{"compound": "LuAuIn", "space_group": "P31m", "system": "Cd substituting for Au (next to 3 In and 6 Lu), 1 in 9", "method": "MACE-MPA-0 (machine-learned potential)", "ΔE_sub [eV]": 1.35}